Simulation summary

## Pr-Au-Al compound PrAu3Al7 (space group R-3c)
r²SCAN results
E_form: -0.56 eV atom⁻¹

## Cu3Au (space group Pmmn)
r²SCAN results
E_form: -0.03 eV atom⁻¹
measured: Cu3Au (L12, Pm-3m): formation enthalpy = -26.8 kJ/mol, or -0.0694 eV/atom